First-principles data

When rocksalt CsCl(001) (Fm-3m) (13.8 Å slab) is calculated with r²SCAN+D3(BJ), the IP is 6.09 eV. Measurements on CsCl (Pm-3m) find an ionisation energy of 7.71 eV (photoelectric threshold).
When Pb5S3Se2(11-20) (R-3m) (4.2 Å slab) is calculated with GGA-PBEsol, the surface formation energy is 0.27 J m-2.
We ran GGA-PBE on SnGe7 (Pmm2) and found that its cell parameter a is 4.153 Å, its b-axis lattice constant is 8.322 Å and its unit-cell edge length c is 5.876 Å.
When the point defect S_{Se}⁰ (site 3 of 5) in Cd6SSe5 (P3m1) (36-atom supercell, referenced to the pure elements) is calculated with PBE+D3 (remark: doubtful: it includes the strain energy of another functional's geometry), the defect formation energy is -0.34 eV.
We ran LDA on a freestanding sheet of TiS2 (P-3m1) (N = 3 layers) and found that its electron work function is 6.09 eV.
When In2Ga2AlP2As3 (Cm) is calculated with PET-OMAD-S (machine-learned potential), the polycrystalline longitudinal elastic wave velocity vl is 4.760 km s⁻¹, the aggregate shear-wave velocity VS is 2.607 km s⁻¹ and the Debye temperature derived from elastic moduli is 301.2 K.
When Cu (Fm-3m) is calculated with GGA-PBE, the electronic density of states near the Fermi level (within about 0.2 eV) is 0.305 states/eV per atom and the Fermi-surface average of vF is 10.88 10⁵ m/s.
When Al2CO(11-20) (P-6m2) (8.6 Å slab) is calculated with GGA-PBEsol, the computed Eg^dir is 2.439 eV.
We ran PBE+D3(BJ) on a freestanding sheet of Ga2TeSe (R3m) (N = 2 layers) (remark: doubtful) and found that its EA is 4.55 eV.
When As substituting for Si in TiPtSi (Pnma) (25% As) is calculated with r²SCAN (remark: doubtful: the moment doesn't fit the electron count, so bands are partly filled on this k-mesh), the M_tot per cell is 0.751 Bohr magnetons and the largest on-site spin moment is 0.214 Bohr magnetons.
When the point defect Al_{Mo} (site 1 of 3) in WMo3Se2Te6 (P3m1) (dopant: Al, 16.7%) is calculated with rVV10, the cell parameter a is 3.562 Å, the unit-cell edge length c is 27.95 Å, the average distance from the dopant site to its 6 nearest neighbors is 2.697 Å and the relative variation of the volume per atom is 1.331 %.
When the (11-20) surface of NiAs-type CrSb (P63/mmc) (4.0 Å film) is calculated with SevenNet-0 (machine-learned potential), the surface formation energy is 0.70 J m-2.
When the point defect Mg_{Sn}⁰ in MgSnN2 (R3m) (28-atom supercell, referenced to the pure elements) is calculated with r²SCAN, the defect formation energy is 0.23 eV.
When CoNiGeSi(010) (Pmn21) (15.8 Å slab) is calculated with optB86b-vdW, the electronic density of states near the Fermi level (within about 0.2 eV) is 0.557 states/eV per atom.
We ran GGA-PBEsol on KMgAs (P63mc) and found that its atomic volume is 32.4 Å3/atom.
We ran HSE03 on Cd2TiSnO6 (R3) and found that its computed energy gap is 3.49 eV.
When the point defect Co_{Pd} in PdCd3 (Pm-3m) (substitution level 1/8) is calculated with GGA-PBEsol, the electronic density of states near the Fermi level (within about 0.4 eV) is 0.397 states/eV per atom and the spin polarisation of the electronic states near the Fermi level is -12.28 %.
When TiSn2Si3O12 (P2) is calculated with HSEsol (remark: doubtful: it includes the strain energy of another functional's geometry), the formation energy referenced to the P2 phases of TiSiO4 and SnSiO4 is -5.226 meV/atom.
We ran LDA on P substituting for S (next to 2 In and 1 Sn) in In4SnS8 (R3m) (1 in 16) and found that its M_tot per cell is 1 Bohr magnetons and its largest on-site spin moment is 0.251 Bohr magnetons.
We ran GGA-PBEsol on Ga5Al2Sb7 (Imm2) and found that its computed largest energy gap near the Fermi level is 0.346 eV and its computed HOMO-LUMO gap is 0.346 eV.
We ran GGA-PBEsol on Hf3CN2 (P-3m1) and found that its B0 is 277 GPa.
When a freestanding sheet of In2TeS is calculated with HSE (remark: doubtful: it includes the strain energy of another functional's geometry), the mixing energy relative to isostructural InS and InTe sheets is 5.226 meV/atom.
When WMo(010) (Imma) (6.7 Å slab) is calculated with GGA-PBEsol, the average nearest-neighbor distance is 2.666 Å, the distance between the top and bottom atomic planes of the slab is 4.315 Å and the smallest interatomic separation is 2.662 Å.
When TiSiO4 (Pmc21) is calculated with r²SCAN, the E_f is -3.12 eV per atom.